DFT results

At the SevenNet-0 (machine-learned potential) level, Al3MnSc3Si2 (space group P-62m) (remark: not the ground state) shows a ΔHf of -0.65 eV atom⁻¹.
According to HSEsol, a (100) slab of FPrS (space group P4/nmm) (d_slab = 5.8 Å) has a largest single-site spin moment (m_max) of 1.967 Bohr magnetons.